{"formula": "a single Ni adatom at a B step (with a triangular microfacet) of Cu(111)", "xc": "transition-state theory on r²SCAN+rVV10", "remark": "this method missed its lab check on barriers; the prefactor is assumed, and may be tenfold off; only a scale, as the barrier is under 3 kT", "single-path rate of adatom descent at the step via atomic exchange at 400 °C [s⁻¹]": 1.6e+11}
{"formula": "Al(iPr-amd)(CH3) adsorbed on Al/Cu-terminated η2-CuAl(001) (axes b < c < a)", "case": "iPr-amd: N,N'-diisopropylacetamidinate", "xc": "rev-vdW-DF2", "intra-adsorbate Al–N bond length [Å]": 1.97, "longest carbon-nitrogen bond length in the adsorbate [Å]": 1.57}
{"formula": "the third transition state in the aqueous cleavage of the Si-N bond of Si(NH2)(OH)2-NH2 (a cluster model of silicon nitride) by water (helped by NH3)", "case": "3 further explicit waters, etchant at 1 mol/L, associative path; at this point: Si-N breaks", "xc": "ωB97M-V/SMD//B3LYP-D4", "Si-N Wiberg bond order (bond to the leaving group)": 0.12, "intrinsic atomic orbital partial charge on the central silicon atom [e]": 1.86, "charge of the departing N atom in the intrinsic atomic orbital basis [e]": -0.83}
{"formula": "amorphous Ga2O3", "case": "O atom (bonded to 3 Ga; 3.72 Å from the defect) at an O vacancy (charge +2; the missing O was bonded to 3 Ga; nearest metals Ga at 1.9 Å, Ga at 1.9 Å, Ga at 2.0 Å, Ga at 3.1 Å and Ga at 3.2 Å)", "xc": "r²SCAN", "remark": "such values missed their lab check; a learned potential made the glass", "¹⁷O quadrupolar coupling constant C_Q [MHz]": 4.19, "EFG tensor asymmetry": 0.46}
{"formula": "4H-SiC", "case": "Cl_{C}–H_{i} complex, on the quasi-cubic site of C, net spin 0 μB at charge +2 and 1 μB at charge +1", "xc": "HISS", "remark": "other motions may carry the capture; the carrier moves to other atoms on the way, and a lower barrier may exist; such barriers missed their lab check, and real ones can be far lower", "Marcus barrier for electron capture in charge state +2 [eV]": 0.06}
{"formula": "S vacancy near the interface between amorphous HfO2 and monolayer WS2, HfO2 on top", "case": "1.5 Å into the monolayer WS2 from interface 2, at a site bonded to 3 W", "xc": "HSE06+D3(BJ)", "remark": "one site in one model; one charge is only metastable; this method missed its lab check", "configuration-coordinate difference ΔQ between the -1 and -2 charge states [amu^½ Å]": 5.4}
{"formula": "InAlP2 (space group P-4m2) in which Sn replaces 3.12% of the In atoms (3.4×10²⁰ cm⁻³)", "case": "ordered alloy, periodic array of neutral dopants, at the undoped r2SCAN lattice, no spin-orbit coupling", "xc": "TASK on r²SCAN geometries", "remark": "not checked against measurements; its carriers are neither clearly free nor bound", "Sn contribution to the conduction band minimum [%]": 4.1, "CBM spin splitting (minority − majority) [eV]": 0.011}
{"formula": "Ag(111) (clean surface)", "case": "ordered monolayer of the carboxylic acid C3H6O2 (R-COOH → RCOO* + ½ H2, R = ethyl)", "xc": "r²SCAN+rVV10 on rev-vdW-DF2 geometries", "remark": "this kind of calculation missed its lab check", "energetically most favorable coverage on a per-molecule basis (out of 3.97, 4.63 and 5.56) [molecules/nm²]": 5.56}
{"formula": "a-In–Ga–Zn–O with cation ratio In:Ga:Zn = 3:1:1", "case": "O atom (neighbours Ga at 1.82 Å (which has 4 O), Ga at 1.89 Å (5 O), In at 2.25 Å (6 O)), defect-free, quenched sample 7, 1 eV broadening, energy scale calibrated to ZnO's measured peak", "xc": "r²SCAN with half a core hole", "remark": "such values missed their lab check; a learned potential made the glass", "photon energy at which the O K-edge absorption cross section first reaches 0.25 Mb [eV]": 532.14, "centre of gravity of the oxygen K-edge X-ray absorption spectrum over 528–548 eV [eV]": 538.96, "E_peak (O K-edge XAS, peak 1 of 3) [eV]": 534.4, "energy of the 2nd of 3 peaks in the O K-edge XANES [eV]": 537.9, "E_peak (O K-edge absorption, peak 3 of 3) [eV]": 540.2}
{"formula": "one Rh adatom at the A step of Re(0001), the step with a square microfacet", "xc": "transition-state theory on RPBE with r²SCAN+rVV10's prefactor", "remark": "the same calculation in r2SCAN+rVV10 missed its lab check on barriers; the prefactor is assumed, and may be tenfold off", "single-path rate of adatom descent at the step via atomic exchange at 25 °C [s⁻¹]": 0.0076, "single-path rate of adatom descent at the step via atomic exchange at 100 °C [s⁻¹]": 6.6, "single-path rate of adatom descent at the step via atomic exchange at 250 °C [s⁻¹]": 15000, "single-path rate of adatom descent at the step via atomic exchange at 400 °C [s⁻¹]": 1.1e+06}
{"formula": "otherwise Cl-terminated Si(001)-(2×1)", "case": "reaction I* + H* → HI(g) (recombinative desorption) at the two atoms of one dimer (Si-I and Si-H), 2.36 nm² cell", "xc": "r²SCAN+rVV10", "remark": "the saddle may be that of another motion; so low a frequency is only rough", "lower limit on νi of the TS imaginary mode [cm-1]": 124}
{"formula": "pristine α-Al2O3(0001)", "case": "ordered monolayer of the carboxylic acid C8H8O2 (R-COOH → RCOO* + H*, R = benzyl, H* on a surface anion), 2.56 molecules per nm², 1 per cell", "xc": "optB88-vdW on rev-vdW-DF2 geometries", "remark": "this kind of calculation missed its lab check; such changes were mostly too negative", "work function shift relative to the uncoated surface, from the vacuum potential step in the absence of band bending [eV]": -1.44}